Calculated properties

Within TASK on r2SCAN+rVV10 geometries, a wurtzite-type Al0.67Sc0.33N(0001) capacitor with Ti-terminated TiN(111) electrodes at zero bias (8 cation planes thick, ordered alloy with zigzag chains of the rarer cation, rock-salt TiN strained to fit the film, abrupt single-domain model, with 1/3 N removed and 1/3 O added for each outermost cation at its top interface, polarized toward the top interface) (remark: the same calculation in HSE06 missed its lab check; the electrode is strained by up to 5.6%) is found to have an n-type SBH (polarization away from the interface) of 0.87 eV, an electron Schottky barrier height with polarization pointing toward the interface of 1.01 eV, a hole SBH at the interface on the tail side of the polarization vector of 3.08 eV and a hole SBH at the interface on the head side of the polarization vector of 2.94 eV. Within ωB97M-V/SMD//B3LYP-D4, the first transition state for Si–N bond cleavage in SiF3-NHBH2 (SiBN cluster model) by HF in water (3 further explicit waters, etchant at 1 mol/L, associative path; at this point: Si-F forms and 2 H transfers) is found to have a Wiberg bond index (WBI) for the Si-N bond to the departing group of 0.76, an intrinsic atomic orbital (IAO) charge on the Si center of 2.07 e, an IAO atomic charge on the departing N atom of -0.99 e and a Wiberg bond index (WBI) for the incipient Si–F bond of 0.12. nitrogen on oxygen's site with extra fluorine near the interface of amorphous SiO2 on amorphous InGaZnO4, model 2 (at a depth of 3.5 Å in amorphous InGaZnO4 from interface 1) was studied in HSE06 (remark: one site in one model; its depth differs with its charge; this method missed its lab check), where its Fermi-contact term A_iso for N-14, atom of highest spin density, q = -1 equals 36.1 MHz. Within ωB97M-V/C-PCM//B3LYP-D4, the reaction of the OH⁻ anion with SiH2(GeH3)–GeH3 (model compound for SiGe) that cleaves the Si–Ge linkage in water (4 additional explicit water molecules, 1 M etchant, associative mechanism) (remark: this method missed its lab check; the change with temperature is unreliable; ωB97M-V's barriers for Ge and SiGe are far above those from measured etch rates) is found to have a base-10 logarithm of the per-bond Eyring rate in s⁻¹ at 80 °C and an etchant concentration of 1 mol L⁻¹ of 4.4. Within r2SCAN, AlP [F-43m] (in shear on (111) along [1-10], other stresses relaxed) is found to have a true (Cauchy) shear stress when sheared by 1.4% of 0.59 GPa, a true (Cauchy) shear stress when sheared by 3.5% of 1.46 GPa, a true (Cauchy) shear stress when sheared by 7% of 2.86 GPa, a true (Cauchy) shear stress when sheared by 10.5% of 4.16 GPa, a true (Cauchy) shear stress when sheared by 14% of 5.31 GPa and a true (Cauchy) shear stress when sheared by 17.5% of 6.31 GPa. An O atom (bonded to 2 In and 2 Zn; 3.75 Å from the defect) at interstitial H (charge -1; as a hydroxyl; nearest metals Ga at 2.3 Å, Ga at 2.4 Å, In at 2.8 Å, In at 2.8 Å and Zn at 2.9 Å) in amorphous phase of In-Ga-Zn-O with 1:1:2 cation stoichiometry was studied in HSE06 on r2SCAN geometries (remark: such values missed their lab check; a learned potential made the glass; it may ionize in a larger cell; metals trap two of the electrons, and in HSE06 such forms are almost never as stable as charge +1; includes a lasting rearrangement of the glass), where its oxygen-17 quadrupolar coupling C_Q equals 2.78 MHz. Ru(Me-amd)2(CO)2 adsorbed on Al-terminated RuAl(100) precovered with 13.6 H per nm² (1.61 nm² cell, Me-amd: N,N'-dimethylacetamidinate) was studied in rev-vdW-DF2 (remark: this method missed its lab check on clean surfaces), where its ΔE_ads (negative for stable adsorption) equals -3.53 eV and its adsorption energy penalty vs. the clean surface (positive = weaker binding) equals -1.34 eV. Within r2SCAN+rVV10 with PBEsol's Born charges and ε∞, 16-formula-unit rock-salt MgO supercell with 2 Zr_Mg and 2 V_Mg (lowest-energy ordering found, zero-stress cell, space group C2/m, pseudocubic lattice parameters a ≤ b ≤ c, single domain at 0 K under fixed strain) (remark: this method missed its lab check; r2SCAN+rVV10 misses the rise in permittivity seen in real (Be,Mg)O films) is found to have an isotropic average of the static dielectric tensor of 12.8, a static dielectric constant along a of 10.7, a zero-frequency dielectric constant for E ∥ b of 13.8 and a static k value in the c direction of 13.8. Within HSE06 at r2SCAN's lattice, the B_Ge–P_Ge complex in zinc blende SiGe (an ordered alloy, charge 0, Cs symmetry, local vibrational mode: the highest of 10) is found to have an ω_harm (64-site cell, 1 k-point) of 633 cm-1. Within r2SCAN, interstitial Cu at the full screw dislocation core in InP (indium monophosphide) [F-43m] (Burgers vector 1/2⟨110⟩, line along ⟨110⟩, core structure: glide set, reconstructed with a double period, one defect per 16.7 Å of line) is found to have a nearest-neighbor distance of Cu at the dislocation core, charge state +1 of 2.18 Å, a Löwdin charge on Cu at the dislocation core in charge state +1 of 0.69 e, a separation between the most favourable binding site and the centre of the dislocation core in charge state +1 of 0.4 Å and a ΔV/V (Voronoi) of its most favorable site in the clean core (q = +1) of 1.5 %. The reaction Si-H* + Al(OiPr)3 → Si-Al(OiPr)2* + iPrOH (ligand exchange on a hydrogen-ended surface) on Si(100)-(2×1), with one H on each dimer atom (1.18 nm² cell) was studied in HSE06-D3(BJ)//r2SCAN+rVV10 with a ωB97M-V cluster correction (remark: not checked against measurements), where its ΔE_ads of the pre-reaction complex (negative when bound) equals -0.86 eV, its reaction energy after byproduct desorption, relative to the separated reactants equals 0.51 eV, its reaction energy from isolated reactants to adsorbed products (before desorption) equals -0.74 eV and its ΔE for desorption of the volatile product equals 1.26 eV. Within r2SCAN+rVV10//rev-vdW-DF2, the reaction SiClCH3* → CH3* + SiCl* on Si-terminated Mo5Si3(110) (remark: not checked against measurements) is found to have a ΔE of reaction with adsorbates at infinite separation of 0.29 eV. A surface Pd atom (bonded to 9 Pd, and to As of the adsorbate; level with the adsorbate-free surface's top heavy atom; one of 2 alike) beside reacted AsH3 (split into As (on Pd) and 3 × H (on Pd)) on clean Pd(111) (surface coverage 0.95 nm⁻²) was studied in r2SCAN ΔSCF on r2SCAN+rVV10 geometries (remark: its lab check passed, but had no case like this; other products may be lower), where its BE(Pd 3d5/2) relative to the Fermi edge with single-line experimental calibration equals 335.83 eV, its Pd 3d5/2 CLS relative to the substrate component equals 0.74 eV, its Pd 3d5/2 XPS shift due to initial-state effects, measured from the substrate's own peak equals 0.34 eV and its final-state term of ΔEB(Pd 3d5/2) relative to the substrate peak equals 0.40 eV. Within HSE06, the Ru_i defect in 4H-carborundum (4H polytype, charge +1, spin 1/2, about Cs symmetry, nucleus: Ru with 6 Si at 2.14 to 2.63 Å and 6 C at 2.19 to 2.35 Å, part of the defect and with the most spin) (remark: not checked against measurements) is found to have a CQ(¹⁰¹Ru) of -106 MHz and a quadrupole asymmetry parameter of 0.19. the second intermediate state on the reaction path for Ge–O bond rupture by H3PO4 in water-solvated Ge(OGeH3)2(OH)-OGeH3 (cluster model for GeO2) (3 further explicit waters, etchant at 1 mol/L, associative path; at this point: adduct) was studied in ωB97M-V/SMD//B3LYP-D4, where its Wiberg bond index (WBI) for the Ge-O bond to the departing group equals 0.42, its intrinsic atomic orbital (IAO) charge on the Ge center equals 1.71 e and its IAO atomic charge on the departing O atom equals -0.78 e. Be and Ti co-doped wurtzite AlN (4.17% and 4.17% of cation sites, respectively) (fully relaxed, single Al44Be2Ti2N48 SQS, single domain) was studied in PBEsol (remark: not checked against measurements), where its C11 equals 366 GPa, its C12 equals 137 GPa, its C13 equals 111 GPa, its C33 equals 333 GPa and its C44 equals 108 GPa.